First-principles data

PET-MAD-S 1.6 (machine-learned potential) run on Se5V2 (I4/mmm) finished: minimum optical phonon frequency ω_min at the Γ point (imaginary modes negative) = 37.94 cm-1
MACE-MPA-0 (machine-learned potential) run on Bi3O6Sc (P-3m1) finished: minimum optical phonon frequency ω_min at the Γ point (imaginary modes negative) = -133.2 cm-1
PET-OMAD-S (machine-learned potential) run on Al2PSb (R3m), biaxial ε∥ = -0.8%, (11-20) plane finished: minimum optical phonon frequency ω_min at the Γ point (imaginary modes negative) = 66.74 cm-1
GGA-PBEsol run on wurtzite ClLi finished: minimum optical phonon frequency ω_min at the Γ point (imaginary modes negative) = 72.38 cm-1